First-principles data

According to HSE06 on r²SCAN geometries, Au_Ga at the Ga core of the 90° Shockley partial dislocation in gallium arsenide (GaAs) (#216) (Burgers vector 1/6⟨112⟩, line along ⟨110⟩, glide plane (111), core structure: glide set, with the double-period reconstruction, one defect per 16.0 Å of line) (remark: not checked against measurements) has a most stable charge state (at the core, Fermi level at mid-gap) of 0.00 e, a most stable charge state (in the bulk, Fermi level at mid-gap) of -1 e, a transition level above the bulk valence band (+2/0, at the core) of 0.54 eV, a transition level above the bulk valence band (+1/0, in the bulk) of 0.02 eV, a transition level above the bulk valence band (0/-1, in the bulk) of 0.36 eV and a transition level above the bulk valence band (-1/-2, in the bulk) of 0.70 eV. According to HSE06 on r²SCAN geometries, substitutional Ni on the In site at the P-core 30° Shockley partial in indium phosphide (InP) (#216) (Burgers vector 1/6⟨112⟩, line along ⟨110⟩, glide plane (111), core structure: glide set, with its core atoms paired along the line, one defect per 16.7 Å of line) (remark: not checked against measurements) has a most stable charge state (at the core, Fermi level at mid-gap) of -1 e, a most stable charge state (in the bulk, Fermi level at mid-gap) of -1 e and a transition level above the bulk valence band (0/-1, in the bulk) of 0.23 eV.